Computed values

* Mg(IO3)2·4H2O [P2_1/c, monoclinic]: r²SCAN+rVV10 shifted to the HSE06 gap direct absorption onset at α = 1 μm⁻¹ 5.77 eV, calculated excess of the optical onset over the energy gap 0.07 eV, direct absorption onset at α = 10 μm⁻¹ 5.84 eV, α at 589 nm (direct transitions only) 0.00 per μm, ideal PCE at 0.5 μm absorber thickness (direct transitions only) 0.0 %
* Bi3SbO7 [C222_1, orthorhombic]: r²SCAN shifted to the HSE06 gap direct absorption onset at α = 1 μm⁻¹ 3.52 eV, calculated excess of the optical onset over the energy gap 0.43 eV, direct absorption onset at α = 10 μm⁻¹ 3.99 eV, α at 589 nm (direct transitions only) 0.00 per μm, ideal PCE at 0.5 μm absorber thickness (direct transitions only) 1.1 %
* C24H30N6O6S2 [P-1, triclinic]: r²SCAN+rVV10 shifted to the HSE06 gap direct absorption onset at α = 1 μm⁻¹ 2.85 eV, calculated excess of the optical onset over the energy gap 0.00 eV, direct absorption onset at α = 10 μm⁻¹ 2.93 eV, α at 589 nm (direct transitions only) 0.00 per μm, ideal PCE at 0.5 μm absorber thickness (direct transitions only) 3.6 %
* KTl3(SeO3)2 [C2/m, monoclinic]: r²SCAN shifted to the HSE06 gap direct absorption onset at α = 1 μm⁻¹ 3.76 eV, calculated excess of the optical onset over the energy gap 0.10 eV, direct absorption onset at α = 10 μm⁻¹ 4.34 eV, α at 589 nm (direct transitions only) 0.00 per μm, ideal PCE at 0.5 μm absorber thickness (direct transitions only) 0.4 %
* CdH2SCl2 [Cmc2_1, orthorhombic]: r²SCAN+rVV10 shifted to the HSE06 gap direct absorption onset at α = 1 μm⁻¹ 4.88 eV, calculated excess of the optical onset over the energy gap 0.15 eV, direct absorption onset at α = 10 μm⁻¹ 5.58 eV, α at 589 nm (direct transitions only) 0.00 per μm, ideal PCE at 0.5 μm absorber thickness (direct transitions only) 0.0 %
* LiGdS2 [R-3m, rhombohedral]: r²SCAN shifted to the HSE06 gap direct absorption onset at α = 1 μm⁻¹ 3.43 eV, calculated excess of the optical onset over the energy gap 0.60 eV, direct absorption onset at α = 10 μm⁻¹ 3.75 eV, α at 589 nm (direct transitions only) 0.00 per μm, ideal PCE at 0.5 μm absorber thickness (direct transitions only) 2.3 %
* K2ZnCr4O14·2H2O [P-1]: r²SCAN shifted to the HSE06 gap direct absorption onset at α = 1 μm⁻¹ 4.19 eV, calculated excess of the optical onset over the energy gap 0.07 eV, direct absorption onset at α = 10 μm⁻¹ 4.27 eV, α at 589 nm (direct transitions only) 0.00 per μm, ideal PCE at 0.5 μm absorber thickness (direct transitions only) 0.0 %
* Rb6AgCl5 [C2/m, monoclinic]: r²SCAN+rVV10 shifted to the HSE06 gap direct absorption onset at α = 1 μm⁻¹ 3.36 eV, calculated excess of the optical onset over the energy gap 0.05 eV, direct absorption onset at α = 10 μm⁻¹ 3.44 eV, α at 589 nm (direct transitions only) 0.00 per μm, ideal PCE at 0.5 μm absorber thickness (direct transitions only) 1.9 %
* Ba2Fe2Ti4O13 [C2/m, monoclinic]: r²SCAN+U shifted to the HSE06 gap direct absorption onset at α = 1 μm⁻¹ 3.88 eV, calculated excess of the optical onset over the energy gap 0.05 eV, direct absorption onset at α = 10 μm⁻¹ 4.11 eV, α at 589 nm (direct transitions only) 0.00 per μm, ideal PCE at 0.5 μm absorber thickness (direct transitions only) 0.1 %
* KTl2VCl5 [Immm]: r²SCAN+U+rVV10 shifted to the HSE06 gap direct absorption onset at α = 1 μm⁻¹ 3.52 eV, calculated excess of the optical onset over the energy gap 0.12 eV, direct absorption onset at α = 10 μm⁻¹ 5.52 eV, α at 589 nm (direct transitions only) 0.00 per μm, ideal PCE at 0.5 μm absorber thickness (direct transitions only) 1.2 %
* anhydrous guanine (C5H5N5O): r²SCAN+rVV10 shifted to the HSE06 gap direct absorption onset at α = 1 μm⁻¹ 3.92 eV, calculated excess of the optical onset over the energy gap 0.00 eV, direct absorption onset at α = 10 μm⁻¹ 4.10 eV, α at 589 nm (direct transitions only) 0.00 per μm, ideal PCE at 0.5 μm absorber thickness (direct transitions only) 0.1 %
* LaCeH2Cl4 [P-6m2, hexagonal]: r²SCAN+rVV10 shifted to the HSE06 gap direct absorption onset at α = 1 μm⁻¹ 4.34 eV, calculated excess of the optical onset over the energy gap 0.00 eV, direct absorption onset at α = 10 μm⁻¹ 6.97 eV, α at 589 nm (direct transitions only) 0.00 per μm, ideal PCE at 0.5 μm absorber thickness (direct transitions only) 0.0 %